Calculated properties

DFT (PBEsol) gives tetragonal LaNiAsO in P4/nmm, tetragonal (cell and coordinates from the r²SCAN meta-GGA) a mean Fermi velocity of 4.87 ×10⁵ m/s.